r2SCAN+rVV10 predicts that an atomically thin sheet of 2H-vanadium disulfide (1 layer thick) has a total magnetic moment per atom of 0.33 μB per atom.
r2SCAN+D3(BJ) predicts that the La4In2O(100) surface (space group #139) (4.9 Å thin film) has a calculated bandgap of 0.00 eV.
r2SCAN gives ordered Sr2GaSi0.5Ge0.5N (space group #6) (remark: doubtful: the gap is so narrow that the bands may be inverted) a hole eff. mass (directional harmonic avg.) of 0.218 m0.
HISS predicts that the Ga3BN3P(11-20) surface (space group #156) (6.4 Å thin film) has a calculated bandgap of 2.62 eV.
r2SCAN predicts that a neutral Pt-on-Ge antisite in Zr2PtGe2 (space group P4/mbm) (30-atom cell) has an average displacement of first-nearest-neighbor atoms away from the defect site of 0.012 Å and a greatest distance moved by any host atom of 0.144 Å.
TPSS predicts that MgBeHg4S6 (space group #8) has a calculated bandgap of 0.82 eV.
optPBE-vdW predicts that In3GaAl3N7 (space group #8) has an electron effective mass m* of 0.16 m0.
HSEsol predicts that Cd2SeTe (space group I-42d) has a calculated minimum direct band gap of 1.274 eV.